Calculated properties

According to HSE06, CMn2 (No. 140) (constrained to the Mn2B lattice) has a density of electronic states g(E) within roughly 0.2 eV on either side of the Fermi level of 0.230 states/eV per atom, a spin polarization near E_F of 7.09 % and a highest spin magnetic moment among all atomic sites of 2.941 μ_B.

At the PBEsol level, AlCHfSc2 (No. 123) shows a density of electronic states g(E) within roughly 0.2 eV on either side of the Fermi level of 0.383 states/eV per atom, a Hill-averaged shear modulus G_H of 97.79 GPa, a Hill Young's modulus E_H of 232.0 GPa, a C11 of 263.0 GPa, a C12 of 39.98 GPa and a C13 of 47.32 GPa.

At the r²SCAN level, FePb2 (P42/mnm) (remark: not the ground state) shows a density of electronic states g(E) within roughly 0.2 eV on either side of the Fermi level of 0.506 states/eV per atom, a spin polarization near E_F of -14.97 % and a highest spin magnetic moment among all atomic sites of 2.861 μ_B.

At the HSE06 level, HfMoN4Ti2 (No. 47) (constrained to the HfZrTi2N4 lattice) shows a density of electronic states g(E) within roughly 0.2 eV on either side of the Fermi level of 0.307 states/eV per atom.

At the r²SCAN+rVV10 level, Mo3Pb (No. 223) shows a density of electronic states g(E) within roughly 0.2 eV on either side of the Fermi level of 0.611 states/eV per atom.

At the HSE06 level, Ni2SiSr (No. 166) shows a density of electronic states g(E) within roughly 0.2 eV on either side of the Fermi level of 0.518 states/eV per atom, a Fermi velocity averaged over the Fermi surface of 5.929 10⁵ m/s, a Hill-averaged shear modulus G_H of 36.56 GPa, a Hill Young's modulus E_H of 95.80 GPa, a C11 of 191.8 GPa and a C12 of 78.20 GPa.

According to HSE06, Ir2Nb5Ta (No. 139) has a density of electronic states g(E) within roughly 0.2 eV on either side of the Fermi level of 0.684 states/eV per atom, a C11 of 333.0 GPa, a C12 of 201.9 GPa, a C13 of 171.1 GPa, a C33 of 354.3 GPa and a C44 of 68.13 GPa.

At the optB88-vdW level, BPtRh2Y (No. 123) shows a density of electronic states g(E) within roughly 0.2 eV on either side of the Fermi level of 0.062 states/eV per atom.